CdI2-type SiS$_2$ (space group P$\bar{3}$m1, trigonal), two-dimensional crystal, 1 layer by PBEsol -> harmonic mean of the directional hole effective masses 0.323 mₑ
(001) tetragonal Pd$_8$Ir surface (space group I4/mmm, tetragonal), 5.8 Å film by vdW-DF2 -> calculated bandgap 0.00 eV